Computed values

compound  space group  functional  remark  net spin moment [Bohr magnetons per atom]
Fe11Si5  Pm-3m  r²SCAN  the magnetic order is undecided  0.99